Formula	Space group	Case	Functional	Remark	Result
Ca2LaInSi	I4mm	(001) biaxial strain, ε = -0.5%	r²SCAN	-	atomic volume 29.5 Å³/atom
C8H28F10N4O2Ti2	P21/c	at 2.5 GPa	GGA-PBEsol	not the ground state; without LO-TO splitting	ω_max(Γ) 3361 1/cm